DFT results

| formula | space group | system | method | remark | result |
|---|---|---|---|---|---|
| NaZn2GaO4 | I-42m | +1% biaxial strain in the (110) plane | r²SCAN | without LO-TO splitting | highest-frequency Γ mode without LO–TO splitting 648 1/cm |
| SnSiGe3O9 | C2, monoclinic | - | r²SCAN | - | mean atomic volume 12 Å3/atom |
| Pb2FeWO6 | Fm-3m, cubic | - | r²SCAN | - | D(E) averaged from about 0.2 eV below to about 0.2 eV above E_F 0.206 states/eV per atom; degree of spin polarisation around E_F -100 %; maximum site-projected spin moment 3.795 μ_B |
| NaZnCdAlSe3S | P1 | - | r²SCAN | - | electron effective mass 0.19 m0 |
| In2Al4P3As3 | P3m1, trigonal | - | GGA-PBEsol | - | mean atomic volume 23 Å3/atom |
| CsRb2Cl3 | P-3m1 | - | PET-MAD-S 1.6 (machine-learned potential) | - | mean atomic volume 38 Å3/atom |
| La2PtCuZn4 | Amm2, orthorhombic | - | r2SCAN+SOC | - | D(E) averaged from about 0.2 eV below to about 0.2 eV above E_F 0.425 states/eV per atom |
| KCdSbI5Br | P1, triclinic | - | HSE | - | mean atomic volume 44 Å3/atom |